Simulation summary

Formula  Symmetry  System  Functional  Result
β-ZrSi  Cmcm  (100) surface, 11.2 Å film  PET-MAD-S 1.6 (machine-learned potential)  γ_surf 2.40 J m⁻²
Ga6N3As2Sb  Cm, monoclinic  substitutional Fe on the Ga site (Fe_Ga) (site 4 of 6), 1 out of 18  GGA-PBEsol  near-Fermi-level density of states (DOS, window half-width ≈ 0.4 eV) 0.147 states/eV per atom; near-E_F spin polarization -39.37 %; net magnetic moment of the simulation cell (spin only) 3.564 μB; maximum atom-resolved spin moment 2.837 μB
Sc4CoCu3  P4/mmm, tetragonal  -  r²SCAN  near-Fermi-level density of states (DOS, window half-width ≈ 0.2 eV) 0.644 states/eV per atom; near-E_F spin polarization 7.71 %; Hill-averaged shear modulus G_H 47.81 GPa; Young's modulus (Voigt–Reuss–Hill average) 123.0 GPa; c11 156.6 GPa; c12 63.60 GPa
HfZr2TaN4  P-6m2, hexagonal  -  HSEsol  near-Fermi-level density of states (DOS, window half-width ≈ 0.4 eV) 0.267 states/eV per atom